First-principles data

[DD-PBE0 on HSE06 geometries] wurtzite GaN in No. 186, Ga-site Ru (Ru_Ga), charge +2, spin 1/2, about Cs symmetry, nucleus: Ga with 4 N at 1.92 to 2.03 Å, 3.2 Å from the atom with the most spin, mean of 2 alike (remark: the isotropic part lacks core polarization): isotropic hyperfine parameter a(⁶⁹Ga) = 7.29 MHz, axial hyperfine coupling constant b of ⁶⁹Ga (with A∥ = a + 2b) = 2.01 MHz
[PBEsol on HSE06 geometries] beta-Ga2O3 in C2/m, Be on Ga's site next to Be on Ga's site, charge -1, spin 1/2, on the Ga site with 4 O at a mean 1.84 Å and the Ga site with 4 O at a mean 1.84 Å, about Cs symmetry, nucleus: Ga with 6 O at 1.94 to 2.06 Å, 3.22 Å from the atom with the most spin (remark: the isotropic part lacks core polarization): isotropic hyperfine parameter a(⁶⁹Ga) = -4.23 MHz, axial hyperfine coupling constant b of ⁶⁹Ga (with A∥ = a + 2b) = 0.47 MHz